Task: estimate the PET-OMat-S (machine-learned potential) result for MgHfAuZn [F4̄3m].
Answer: volume per atom 18 Å3/atom

Task: estimate the PET-OMAD-S+D3(BJ) (machine-learned potential) result for CdHg₄Se₅ [I4̄m2].
Answer: volume per atom 28 Å3/atom

Task: estimate the PET-OMat-S (machine-learned potential) result for ScGa₂AlN₄ [P3m1].
Answer: volume per atom 12 Å3/atom

Q: What does DFT-PBEsol give for Sn₄SiGe₅ [Cm]?
A: The volume per atom is 27 Å3/atom.